{"formula": "one adsorbed antimony atom at a step with a triangular microfacet (B type) on the (111) surface of palladium", "xc": "transition-state theory on r2SCAN+rVV10 with PBEsol's prefactor", "remark": "this method missed its lab check on barriers; the slab's magnetism may be an artefact", "Γ_hop per path on the terrace at 25 °C [s⁻¹]": 1.3e+10, "Γ_hop per path on the terrace at 100 °C [s⁻¹]": 3.6e+10}
{"formula": "isolated Mg adatom at a close-packed step edge of Al(100)", "xc": "transition-state theory on RPBE with r2SCAN+rVV10's prefactor", "remark": "the same calculation in r2SCAN+rVV10 missed its lab check on barriers", "Γ_hop per path on the terrace at 25 °C [s⁻¹]": 1.8e+06, "Γ_hop per path on the terrace at 100 °C [s⁻¹]": 3.8e+07, "Γ_hop per path on the terrace at 250 °C [s⁻¹]": 1.3e+09, "Γ_hop per path on the terrace at 400 °C [s⁻¹]": 8.7e+09}
{"formula": "one adsorbed copper atom at a step with a triangular microfacet (B type) on the (0001) surface of zinc", "xc": "transition-state theory on r2SCAN+rVV10", "remark": "this method missed its lab check on barriers; only a scale, as the barrier is under 3 kT", "Γ_hop per path on the terrace at 25 °C [s⁻¹]": 6.2e+11, "Γ_hop per path on the terrace at 100 °C [s⁻¹]": 8.2e+11, "Γ_hop per path on the terrace at 250 °C [s⁻¹]": 1.1e+12, "Γ_hop per path on the terrace at 400 °C [s⁻¹]": 1.3e+12}
{"formula": "isolated In adatom on Os(0001) at an A step (square microfacet)", "xc": "transition-state theory on r2SCAN+rVV10", "remark": "this method missed its lab check on barriers; only a scale, as the barrier is under 3 kT", "Γ_hop per path on the terrace at 25 °C [s⁻¹]": 1.1e+11, "Γ_hop per path on the terrace at 100 °C [s⁻¹]": 1.8e+11, "Γ_hop per path on the terrace at 250 °C [s⁻¹]": 3e+11, "Γ_hop per path on the terrace at 400 °C [s⁻¹]": 4e+11}